Calculated properties

rev-vdW-DF2 with spin-orbit coupling run on an antiparallel bilayer of MoSe2 on WSe2 midway between AbA BaB and AbA CbC stacking, sites lettered from the bottom, anions in capitals, strained to a common lattice, doped by two symmetric gates, carriers at 300 K, atoms held fixed (remark: not checked against measurements) finished: electronic free energy relative to AbA BaB stacking with 3×10¹³ electrons per cm² = 26.68 meV per unit cell
r2SCAN+rVV10 run on H-stacked WS2-on-MoS2 bilayer in metal-over-metal (AbA CbC) registry, sites lettered from the bottom, anions in capitals, strained to a common lattice, doped by two symmetric gates, carriers at 300 K, atoms held fixed (remark: not checked against measurements) finished: electronic free energy relative to AbA BaB stacking with 3×10¹³ electrons per cm² = 16.28 meV per unit cell